Calculated properties

formula; symmetry; theory; surface energy [J/m²]
cubic TlGeO3 (3 1 0) surface; Pm-3m; r2SCAN+rVV10; 0.85